Simulation summary

* ZrTiSe2Te2 in P2/m, with -0.8% equibiaxial strain parallel to (001) in the ordered crystal's frame: PBE+D3(BJ) unit cell dimension a 6.215 Å, b-axis lattice constant 3.646 Å, unit-cell parameter c 6.453 Å
* ZrTa2C3 in P-3m1: DFT-PBE near-Fermi-level density of states (DOS, window half-width ≈ 0.2 eV) 0.287 states/eV per atom